Q: What does PBEsol+D3(BJ) give for BaTeI (Immm)?
A: The lowest optical phonon at the zone centre (negative if imaginary) is 22.85 cm⁻¹.

Task: estimate the PET-MAD-S 1.6 (machine-learned potential) result for tetragonal intermetallic Mo3Al2 (P4/mbm, tetragonal).
Answer: energy of formation 0.0 eV per atom

Task: estimate the hybrid DFT (HSE06) result for orthorhombic Rb3Au2I (rubidium gold iodide) (Immm, orthorhombic).
Answer: calculated band gap 3.3 eV

Q: What does MACE-MPA-0 (machine-learned potential) give for tetragonal intermetallic Mg3Ga (I4/mmm, tetragonal) (remark: without LO-TO splitting)?
A: The top optical phonon is 238 cm⁻¹.